compound; symmetry; system; theory; result
Sn5S7; No. 164; -; rev-vdW-DF2; volume 23 A^3/atom
GdSc2ZnN; No. 123; pressure: 10 GPa; PBEsol; "density of electronic states g(E) within roughly 0.2 eV on either side of the Fermi level 0.724 states/eV per atom; spin polarisation near the Fermi level -21.04 %; largest on-site spin moment 6.910 μ_B"
TiWRu3Al3; No. 25; -; RPA@r2SCAN; heat of formation -0.3 eV atom⁻¹
lead polonide (PbPo); No. 216; -; HSE06; computed bandgap 0.6 eV